DFT results

Li₃Ge in R3̄m, No. 166 by r²SCAN → integrated solar absorptance A_sol of an optically flat surface 54 %, −ε_1/ε_2 at 633 nm 0.00, reflectance at 633 nm 43 %, T_vis (daylight, 10 nm thick film) 39 %, 633 nm reflectivity contrast between light polarizations 10 points, ω_p,mid/ω_p,max (principal values) 1
RbNa₂Nb₃O₉ in P6mm, No. 183 by r²SCAN+rVV10 → formation enthalpy -2.71 eV/atom